* As12 Co4 Cs1 (space group Im3̄, cubic): r2SCAN meta-GGA ρ_calc 7.15 g/cc, energy of cohesion 3.41 eV per atom, D(E_F) 0.23 per eV per atom
* Ba7 F12 I2 (space group P3̄m1, trigonal): r2SCAN meta-GGA ρ_calc 4.79 g/cc, E_compound − E_competing phases 56 meV atom⁻¹, energy of cohesion 5.15 eV per atom
* thenardite-type cadmium orthosilicate: r2SCAN meta-GGA ρ_calc 6.01 g/cc, E_compound − E_competing phases -13 meV atom⁻¹, energy of cohesion 4.65 eV per atom
* B4 C2 Ti3 (space group R3̄m, rhombohedral): r2SCAN meta-GGA ρ_calc 4.25 g/cc, E_compound − E_competing phases 400 meV atom⁻¹, energy of cohesion 6.57 eV per atom, D(E_F) 0.32 per eV per atom
* K1 Pd1 Te1 (space group P4/nmm, tetragonal): r2SCAN+rVV10 ρ_calc 5.47 g/cc, E_compound − E_competing phases 147 meV atom⁻¹, energy of cohesion 3.26 eV per atom, D(E_F) 0.80 per eV per atom
* Ge2 K2 O7 Si1 (space group P2₁, monoclinic): r2SCAN meta-GGA ρ_calc 3.37 g/cc, E_compound − E_competing phases 22 meV atom⁻¹, energy of cohesion 5.04 eV per atom
* As3 Co4 Ge1 (space group Pm, monoclinic): r2SCAN meta-GGA ρ_calc 8.51 g/cc, E_compound − E_competing phases 3 meV atom⁻¹, energy of cohesion 4.11 eV per atom, D(E_F) 0.36 per eV per atom
* Cs2 I6 Tl1 Y1 (space group P2₁/c, monoclinic): r2SCAN+rVV10 ρ_calc 4.67 g/cc, E_compound − E_competing phases 19 meV atom⁻¹, energy of cohesion 3.23 eV per atom
* Na4Sn2Si3O12 (space group R-3c): r2SCAN meta-GGA ρ_calc 3.88 g/cc, E_compound − E_competing phases 5 meV atom⁻¹, energy of cohesion 5.25 eV per atom
* Al10 Ca3 Te20 Zn3 (space group P1, triclinic): r2SCAN meta-GGA ρ_calc 4.59 g/cc, E_compound − E_competing phases 43 meV atom⁻¹, energy of cohesion 3.30 eV per atom
* Br2 Cl2 Ge1 Mg2 Se1 (space group P3m1, trigonal): r2SCAN meta-GGA ρ_calc 3.36 g/cc, E_compound − E_competing phases 31 meV atom⁻¹, energy of cohesion 3.37 eV per atom
* Ru1 Ta1 Te2 (space group P2/c, monoclinic): r2SCAN meta-GGA ρ_calc 8.75 g/cc, E_compound − E_competing phases 137 meV atom⁻¹, energy of cohesion 4.98 eV per atom, D(E_F) 0.38 per eV per atom
* TmPt9Sn2 (space group P-3m1): r2SCAN meta-GGA ρ_calc 18.22 g/cc, E_compound − E_competing phases 10 meV atom⁻¹, D(E_F) 0.44 per eV per atom
* Ac4 S4 Se1 Te1 (space group P2/m, monoclinic): r2SCAN+rVV10 ρ_calc 6.47 g/cc, E_compound − E_competing phases 20 meV atom⁻¹, energy of cohesion 5.71 eV per atom
* y-yttrium disilicate: r2SCAN+rVV10 ρ_calc 4.11 g/cc, E_compound − E_competing phases 8 meV atom⁻¹, energy of cohesion 7.03 eV per atom [observed: Y2Si2O7 (phase not stated): density 4.06 g/cm³]
* strontium nickel molybdate (space group I4/m, tetragonal): r2SCAN+U ρ_calc 5.80 g/cc, E_compound − E_competing phases -21 meV atom⁻¹
* Ga6 Mo1 Ti1 (space group P4/mmm, tetragonal): r2SCAN meta-GGA ρ_calc 7.73 g/cc, E_compound − E_competing phases 35 meV atom⁻¹, energy of cohesion 3.67 eV per atom, D(E_F) 0.38 per eV per atom
* Ag1 Cu24 Dy4 Na3 O32 (space group Im3̄, cubic): r2SCAN+U ρ_calc 6.96 g/cc
* CsB4O6 (space group Pbam): r2SCAN meta-GGA ρ_calc 2.68 g/cc, E_compound − E_competing phases 110 meV atom⁻¹, energy of cohesion 6.27 eV per atom
* PdIn (space group Pm-3m): r2SCAN meta-GGA ρ_calc 10.53 g/cc, E_compound − E_competing phases 6 meV atom⁻¹, energy of cohesion 3.82 eV per atom, D(E_F) 0.31 per eV per atom
* titanium trisulfide (space group P2₁/m, monoclinic): r2SCAN+D3 ρ_calc 3.25 g/cc, E_compound − E_competing phases -26 meV atom⁻¹ [observed: density 3.25 g/cm³ (x-ray)]
* Co7 Ga1 Zr4 (space group R3̄m, rhombohedral): r2SCAN meta-GGA ρ_calc 8.22 g/cc, E_compound − E_competing phases 53 meV atom⁻¹, energy of cohesion 5.16 eV per atom, D(E_F) 0.68 per eV per atom
* chalcopyrite ZnSiSb₂: r2SCAN meta-GGA ρ_calc 5.09 g/cc, E_compound − E_competing phases 47 meV atom⁻¹, energy of cohesion 2.82 eV per atom
* Fe10 Hg3 Mn4 (space group P4̄m2, tetragonal): r2SCAN meta-GGA ρ_calc 9.38 g/cc, E_compound − E_competing phases 59 meV atom⁻¹, energy of cohesion 3.53 eV per atom, D(E_F) 0.65 per eV per atom